Computed values

Y3Ni4Ge4 [Immm] by r2SCAN => avg. Bader charge (Y) 1.74 e, avg. Bader charge (Ni) -0.58 e, avg. Bader charge (Ge) -0.73 e
VTe2 [P63/mmc] by r²SCAN+rVV10 => avg. Bader charge (V) 1.13 e, avg. Bader charge (Te) -0.56 e
RbNa2CeCl6 [R3] by r²SCAN+U => avg. Bader charge (Rb) 0.88 e, avg. Bader charge (Na) 0.89 e, avg. Bader charge (Ce) 2.11 e, avg. Bader charge (Cl) -0.79 e
Ru2AlGe [P4/mmm] by r2SCAN => avg. Bader charge (Ru) -1.22 e, avg. Bader charge (Al) 2.14 e, avg. Bader charge (Ge) 0.31 e
SrLaCuSe3 [Cmcm] by r²SCAN+rVV10 => avg. Bader charge (Sr) 1.53 e, avg. Bader charge (La) 1.81 e, avg. Bader charge (Cu) 0.27 e, avg. Bader charge (Se) -1.20 e
V5O12 [C2] by r²SCAN+U => avg. Bader charge (V) 2.31 e, avg. Bader charge (O) -0.96 e
Mn2Os(CN)6 [P-31m] by r2SCAN => avg. Bader charge (Mn) 1.58 e, avg. Bader charge (Os) 1.29 e, avg. Bader charge (C) 0.85 e, avg. Bader charge (N) -1.59 e
Au3Al [C2/m] by r2SCAN => avg. Bader charge (Au) -0.65 e, avg. Bader charge (Al) 1.96 e